compound  case  functional  remark  principal HFCC A(⁷⁵As), smallest in magnitude [MHz]  ⁷⁵As A-tensor principal value (second largest in magnitude) [MHz]  arsenic-75 hyperfine tensor eigenvalue with the largest absolute value [MHz]
zinc-blende GaAs  complex of a N substitutional on As and the As vacancy, charge 0, spin 1/2, about C1 symmetry, nucleus: As with 4 Ga at 2.43 to 2.56 Å, 2.56 Å from the atom with the most spin  HSE06 hybrid DFT  this charge is never the stable one; the isotropic part lacks core polarization; in a test radical the isotropic part was over 25% off the all-electron value  144  147  209
α-quartz SiO2  complex of an As substitutional on Si and a Mg substitutional on Si, charge 0, spin 1/2, about C1 symmetry, nucleus: As with 4 O at 1.62 to 1.70 Å, part of the defect, 4.19 Å from the atom with the most spin  HSE06 hybrid DFT  HSE06, which gave the structure, may spread the hole too far; the isotropic part lacks core polarization; in a test radical the isotropic part was over 25% off the all-electron value  -2.03  -2.36  -2.41